Simulation summary

compound; symmetry; theory; remark; surface formation energy [J/m2]
ordered TlIn₀.₅Al₀.₅P₂(101); No. 82; r²SCAN+rVV10; may be polar; 0.96